Simulation summary

Calculations on In substituting for Al (next to 8 Al and 4 Ta) in Ta3Al5 (space group P4/mmm) (1 in 20) with r2SCAN+rVV10 yield a density of states within about 0.4 eV of the Fermi level of 0.376 states/eV per atom.

With GGA-PBEsol, we obtain for the point defect Vac_O (q = 0) (site 1 of 2) in monoclinic Ag3O4 (silver oxide) (space group P2_1/c, #14) (supercell of 28 atoms) a density of states within about 0.4 eV of the Fermi level of 0.389 states/eV per atom.

With GGA-PBEsol, we obtain for the point defect Vac_Cu (q = 0) (next to 1 As, 4 Cu and 4 Sb) in tetragonal ordered Cu2Sb0.5As0.5 (space group P4mm, #99) (supercell of 24 atoms) a density of states within about 0.4 eV of the Fermi level of 0.318 states/eV per atom.

With GGA-PBE, we obtain for the point defect O_N (next to 3 In and 3 Ti) in trigonal Ti2InN3 (titanium indium nitride) (space group P-3m1, #164) (site fraction 1/12) a density of states within about 0.4 eV of the Fermi level of 0.293 states/eV per atom.